DFT results

| Formula | Space group | Case | Functional | Remark | Result |
|---|---|---|---|---|---|
| TaP | I41md | free-standing 2.05 nm diameter [100] nanowire, 70 atoms per repeat, as Ta35P35, 300 K, current along the wire | r²SCAN | not checked against measurements; partly reconstructed from the ideal cut; magnetic here, unlike the bulk, perhaps spuriously; another spin state competes; the k-mesh may miscount a channel | conductance in the ballistic limit 7.23 G₀; ballistic Landauer conductance per cross-sectional area G/A 0.169 ×10¹⁵ S/m²; ballistic conductance per area normalized to the bulk value 3.31; σ/σ<sub>bulk</sub> in the constant relaxation time approximation with τ = τ<sub>bulk</sub> 1.10; percentage of ballistic conductance carried by majority-spin electrons 51 % |
| cyclo[C(CH3)(SiCl3)CHCHCHCH] adsorbed on Si-terminated HfSi(210) (axes b < c < a) | - | - | rev-vdW-DF2 | - | shortest C–Si bond length between adsorbate and surface 1.97 Å; shortest C–Hf bond length between adsorbate and surface 2.48 Å; shortest H–Hf bond length between adsorbate and surface 2.34 Å; maximum C-C bond length within the adsorbate 1.56 Å; C–Si bond length in the adsorbate 1.91 Å; largest Si-Cl bond length inside the adsorbate 2.06 Å |
| Mo(N(CH<sub>3</sub>)<sub>2</sub>)4 on Mo(321) with 10.8 H atoms per nm² preadsorbed | - | periodic surface cell of 1.67 square nanometres | rev-vdW-DF2 | - | Bader charge on the adsorbate (net) -0.32 e; work-function difference between the surface with and without the adsorbate -1.67 eV; ω<sub>max</sub> of the adsorbate (harmonic) 3093 cm⁻¹ |
| Si dangling bond (backed by three O) with added F near the interface of nitrided SiO2 on Si0.75Ge0.25(110) strained to Si | - | 6.1 angstroms inside the SiO<sub>2</sub> (amorphous) from interface 1 | HSE | one site in one model; the site was built around H, so may be tight; a lower structure may be missing; not checked against measurements | dissociation energy for release of a free F atom, defect charge q = 0 in both initial and final states 6.92 eV; energy cost of removing the bound F as a free atom with the Fermi energy at the valence band edge E<sub>v</sub> of Si<sub>0.75</sub>Ge<sub>0.25</sub> 6.82 eV; energy gain on capture of a neutral F atom from vacuum (Fermi level at the centre of the Si<sub>0.75</sub>Ge<sub>0.25</sub> gap, positive if exothermic) 6.92 eV; binding energy with respect to free atomic fluorine for a Fermi level at the Si<sub>0.75</sub>Ge<sub>0.25</sub> conduction-band edge (positive means favourable) 6.92 eV |
| the aqueous cleavage of the Si-Si bond of SiH(OH)-SiH2 in the ring SiH(OH)(SiH2)4 (a cluster model of amorphous silicon) by OH⁻ | - | 3 further explicit waters, etchant at 1 mol/L, associative path | ωB97M-V/SMD//B3LYP-D4 | this method missed its lab check; no saddle was found, so a constrained structure stands in for it | E<sub>el</sub>(TS2, Si–Si breaking) − E<sub>el</sub>(separated reactants) -70.2 kJ mol⁻¹ |
| the reaction CH3OH* → CH2OH* + H* on Ru(10-15) precovered with 2.2 tmm per nm² | - | 1.35 nm² cell, tmm: trimethylenemethane | optB88-vdW//rev-vdW-DF2 | the same calculation in rev-vdW-DF2 missed its lab check on clean surfaces' barriers; the layer has a lower arrangement that the search missed; the barrier may be far too high, as the path may not begin at the reactant's lowest pose; counts from the reactant's rearranged layer; the top may be too high, as its layer is in a higher form than the reactant's; the search may have missed a lower arrangement of the layer; any barrier to entering the layer is left out | transition-state level on the energy profile, with the gas-phase reactant as zero -0.14 eV |
| clean tantalum (110) surface | - | ordered monolayer of C6H6O (R-OH → RO* + ½ H2, R = phenyl), coverage 5.21 molecules nm⁻², 2 per surface cell | optB88-vdW on rev-vdW-DF2 geometries | not checked against measurements | per-molecule reaction energy ΔE<sub>r</sub> (from the uncoated surface and gaseous reactant, ΔE<sub>r</sub> < 0 favorable) -2.46 eV |
| wurtzite-type AlN with lithium substituted on 2.08% and titanium on 4.17% of the cation sites | - | stress-free, one Al<sub>45</sub>Ti<sub>2</sub>LiN<sub>48</sub> SQS, most favourable unconstrained ferroelectric reversal path identified in a cell of 48 f.u. | r2SCAN+rVV10 | - | volume per cation at the transition state 21.30 Å³; c/a ratio in the transition-state geometry 1.609; calculated E<sub>g</sub> (at the transition state) 2.57 eV |
| Hf0.5Zr0.5O2/SiO2 on Si(001) | - | O vacancy (charge 0; 2.3 Å into the amorphous SiO2 from the SiO2/Hf0.5Zr0.5O2 interface nearest the channel's lower face; nearest its centre are Si at 1.3 Å, Si at 1.6 Å and O at 2.3 Å) in a stack | PBEsol on HSE06 geometries | atoms' shifts narrowly missed their lab check; one small model of the interface; includes a wider rearrangement of the stack | defect-induced Si 2p core-level binding-energy shift without final-state effects, for an individual atom 1.3 Å from the defect centre -0.64 eV; defect-induced Si 2p core-level binding-energy shift without final-state effects, for an individual atom 1.6 Å from the defect centre -0.44 eV; initial-state O 1s core-level shift (CLS) in binding energy due to the defect for a single atom at 2.3 Å from its centre (lower in value of 2 inequivalent sites there) -0.30 eV; defect-induced O 1s XPS binding energy shift in the initial-state approximation for the one atom of the higher-valued of 2 types located 2.3 Å from the center of the defect -0.01 eV; defect-induced O 1s core-level binding-energy shift without final-state effects, for an individual atom 2.4 Å from the defect centre 0.08 eV; defect-induced O 1s core-level binding-energy shift without final-state effects, for an individual atom 2.7 Å from the defect centre 0.00 eV |
| reaction chd* → cyclo[CH2CHCHCHCHCH]* + H* on Ir(111) precovered with 1.9 hfac per nm² | - | 1.61 nm² cell, chd: 1,3-cyclohexadiene, hfac: hexafluoroacetylacetonate | harmonic transition-state theory on RPBE//rev-vdW-DF2 | any barrier to entering the layer is left out; may be too fast, as any rise to the separated fragments isn't counted | log10 of the reactive sticking probability at 300 °C, assuming no blocking by the layer -10.4 |
| tetragonal (P4mm) PbZr<sub>0.5</sub>Ti<sub>0.5</sub>O<sub>3</sub>(001) sandwiched between short-circuited Cr(001) electrodes | - | 16 cation planes thick, ending in (Zr,Ti)O2 below and PbO above, ordered alloy, bcc Cr strained to fit the film, abrupt single-domain model | PBEsol with a finer k-mesh on r2SCAN+rVV10 geometries | not checked against measurements; an energy is sensitive to spin | energy difference between polarization states (up minus down) 0.32 J/m2 |
| wurtzite AlN | P63mc | Ca on Al's site next to Ga on Al's site, charge +1, spin 1, about C1 symmetry, nucleus: Ca with 5 N at 2.16 to 2.86 Å, part of the defect, 2.22 Å from the atom with the most spin | PBEsol on HSE06 geometries | the sign means little, as η is near 1 | quadrupole coupling constant e²qQ/h of ⁴³Ca -2.62 MHz |
| H doping on the O site in an amorphous HfO<sub>2</sub> capacitor stack with Ru(0001) electrodes on both sides | - | distance to the outermost electrode plane 9.0 Å, interface 1, in am-HfO<sub>2</sub>, coordination 3 Hf, sheet density 10.5×10¹³ cm⁻² | r²SCAN | one site in one model; includes another atom's leaving its site; includes a wider rearrangement of the stack; a lone defect's would differ; not checked against measurements | defect formation energy at the electrode Fermi level, referenced to H<sub>2</sub> and O<sub>2</sub> molecules 3.47 eV |
| binding of C<sub>10</sub>H<sub>12</sub>N<sub>2</sub>O<sub>8</sub>⁴⁻ to [Co(H<sub>2</sub>O)<sub>6</sub>]³⁺ in water to give [Co(C<sub>10</sub>H<sub>12</sub>N<sub>2</sub>O<sub>8</sub>)]⁻ and 6 H<sub>2</sub>O | - | ligand, in any protonation state: ethylenediaminetetraacetate | PBE0-D3(BJ)/SMD//B3LYP-D4 with 12 explicit outer waters | the same calculation in ωB97M-V/SMD missed its lab check; the method's mean absolute error on like measurements is 3.3 log units | log10 of the complex formation constant at 25 °C 57.6 |
| reaction Si2H6* + Cl* → SiH3SiH2* + HCl* on Ni-terminated δ-Ni2Si(100) (axes b < a < c) precovered with 5.7 Cl per nm² | - | periodic surface cell of 1.05 square nanometres | r2SCAN+rVV10//rev-vdW-DF2 | the same calculation in rev-vdW-DF2 missed its lab check on clean surfaces' barriers; an adsorbed state may be short-lived; the layer rearranges into a higher form than its reference, and a lower one may exist; an adsorbate has partly split | reverse barrier referenced to the products adsorbed separately 1.89 eV |
| an extra Pt atom in amorphous Ru50Ta50 | - | relaxed from the largest voids, mean over sites | r²SCAN | this method missed its lab check; a learned potential made the glass; single hops understate the barrier to diffusion | single-hop diffusion barrier, easiest hop 1.43 eV |